Simulation summary

Task: estimate the r2SCAN result for Ca$_2$Ni$_2$Rh$_3$B$_4$ in Fmmm, No. 69.
Answer: unscreened Drude plasma energy 2.65 eV, lowest of the three principal unscreened plasma energies 2.09 eV, ħω of the lowest plasmon 11.85 eV, quasi-static Q$_{LSPR}$ (−ε$_1$/ε$_2$) at 633 nm 0.12, absorptance averaged over the solar spectrum in the opaque limit 48 % and luminous transmittance of a 10 nm thick film 30 %